PtNi₅ in #187 (+1.5% biaxial strain parallel to (0001)) was studied in DFT-LDA, where its net magnetic moment equals 0.57 μB/atom.
Within HSE, Gd2Si2O7 in C2/m (+1.5% biaxial strain in the (100) plane) is found to have a net magnetic moment of 1.27 μB/atom.
YCr₂GeSi in #107 was studied in rMS-RPBEl (remark: not the ground state), where its net magnetic moment equals 0.52 μB/atom.
SrMn2Cl6 in P-31m was studied in BEEF-vdW, where its net magnetic moment equals 1.11 μB/atom.
NiWO4 in P2/c (-1.5% biaxial strain in the (100) plane) was studied in r²SCAN+rVV10 (remark: not the ground state), where its net magnetic moment equals 0.33 μB/atom.
Rb₂MnCl₄Br₂ in #139 (lattice fixed to that of K₂MnCl₄Br₂) was studied in BLYP, where its net magnetic moment equals 0.33 μB/atom.
Within LAK, VCo in #221 (lattice fixed to that of VRu) is found to have a net magnetic moment of 1.00 μB/atom.
H₄NiO₂Br₂ in #12 was studied in r²SCAN, where its net magnetic moment equals 0.22 μB/atom.
Within r²SCAN+SOC, CsCl-type cobalt monosilicide ((001) biaxial strain, ε∥ = -2.25%, ε⊥ = 0) is found to have a net magnetic moment of 0.41 μB/atom.
LiReCl₆ in #12 was studied in HISS, where its net magnetic moment equals 0.25 μB/atom.
Within GGA-PBEsol, CoSnSi in F-43m (on the lattice of CoAlSi) is found to have a net magnetic moment of 0.00 μB/atom.
Within GGA-PBEsol, Dy2CuAu in Fm-3m is found to have a net magnetic moment of 2.35 μB/atom.
Sm₂O₂S (samarium oxysulfide) in #164 was studied in r²SCAN, where its net magnetic moment equals 2.00 μB/atom.
Experiment gives unstrained Ni3Al (Pm-3m) a saturation moment per atom of 0.0563 μB (magnetization measurement). Within revTPSS, gamma′-trinickel aluminide (uniaxial strain ε = -1% along [001]) is found to have a net magnetic moment of 0.20 μB/atom.
TiV₂Co₆Sn₃ in #71 (under 16 GPa pressure) was studied in r²SCAN, where its net magnetic moment equals 0.67 μB/atom.
Within DFT-LDA, CdHg₂Mn₂O₅ in #160 (lattice fixed to that of CdHg₂Zn₂O₅) is found to have a net magnetic moment of 0.92 μB/atom.
ScTiMn₄ in #216 (-2% biaxial strain parallel to (111)) was studied in GGA-PBEsol, where its net magnetic moment equals 0.24 μB/atom.
Mg₂ZnCu₂O₅ in #44 was studied in r²SCAN, where its net magnetic moment equals 0.20 μB/atom.
Within r²SCAN, InVO2 in R-3m (+3% shear strain between [0001] and [1-100]) is found to have a net magnetic moment of 0.46 μB/atom.
Within r²SCAN, Pt₃Ni₂Ag in #123 is found to have a net magnetic moment of 0.48 μB/atom.
Within r²SCAN, NiMnCr₄Se₈ in #216 (remark: doubtful) is found to have a net magnetic moment of 1.07 μB/atom.
Within HSE, B2 MnPd in #221 (remark: not the ground state) is found to have a net magnetic moment of 2.43 μB/atom.
Within DFT-LDA, spinel MgV₂O₄ in #227 (+1.6% strain along [001], no Poisson relaxation) (remark: not the ground state) is found to have a net magnetic moment of 0.56 μB/atom.
Co₄Pd₃Pt in #139 was studied in GGA-PBEsol, where its net magnetic moment equals 1.12 μB/atom.